Computed values

Compound	Symmetry	System	Functional	Remark	Result
SnGe3Si2N8	Pm	neutral N vacancy (site 2 of 8), 28-atom cell, from the pure elements	PBE+D3(BJ)	doubtful: it includes the strain energy of another functional's geometry	formation energy 1.85 eV
L12 La3In	Pm-3m	-	r²SCAN	-	formation energy -0.39 eV per atom